compound; case; theory; remark; C 1s core-level binding energy (CLBE, from the surface's pre-adsorption vacuum level, aligned to one measured peak) [eV]
(101)-oriented α-cristobalite SiO2 with a single-silanol surface concentration of 4.9 × 10¹⁴ cm⁻²; "C atom (in C9H17HfN2O3; bonded to 3 H and N; one of 4 alike) of the adsorbed product of the step O-Hf(C5H5)(NMe2)2* + O3 → O-Hf(NMe2)2(C5H5O3)* (earlier: HfCp(NMe2)3 binds at O-H and loses NMe2 as HNMe2), 0.61 nm⁻² coverage"; HSE06 ΔSCF on r2SCAN+rVV10 geometries; "its lab check passed, but had no case like this; the product may have lower forms"; 291.08